Calculated properties

ScCu2O4 [C2/c] / r2SCAN / a-axis lattice constant: 7.676 Å / lattice parameter b: 9.354 Å / lattice constant c: 5.429 Å
ordered GaP0.75As0.25 [Pm], Al_Ga center (site 1 of 4), 1 in 16 / r2SCAN / a-axis lattice constant: 6.726 Å / lattice parameter b: 3.883 Å / lattice constant c: 6.820 Å / mean dopant-site bond length (CN = 4): 2.411 Å / atomic volume change ΔΩ/Ω_0: 0.188 %
ordered In0.5Ga0.5P [R3m], S_P center (site 6 of 8), 4.17% S / r2SCAN / a-axis lattice constant: 4.029 Å / lattice constant c: 78.87 Å / mean dopant-site bond length (CN = 4): 2.556 Å / atomic volume change ΔΩ/Ω_0: 0.462 %
SrMnCr2O8 [P-3] / r2SCAN (remark: not the ground state) / a-axis lattice constant: 5.444 Å / lattice constant c: 6.856 Å
Ti4GeN3 [P63/mmc] / r2SCAN / a-axis lattice constant: 3.008 Å / lattice constant c: 22.66 Å
ordered Mg0.25Zn0.75O [Cc] / r2SCAN / a-axis lattice constant: 6.484 Å / lattice parameter b: 11.23 Å / lattice constant c: 6.110 Å
Cu2FeGeSe4 [Fmm2], Co_Cu center, 1 in 8 / PBEsol / a-axis lattice constant: 7.804 Å / lattice parameter b: 7.807 Å / lattice constant c: 10.97 Å / mean dopant-site bond length (CN = 4): 2.303 Å / atomic volume change ΔΩ/Ω_0: -0.431 %
L10 NiPt [P4/mmm], Cd substituting for Pt, 6.25% Cd / PBEsol / a-axis lattice constant: 2.691 Å / lattice constant c: 3.567 Å / mean dopant-site bond length (CN = 12): 2.670 Å / atomic volume change ΔΩ/Ω_0: 0.681 %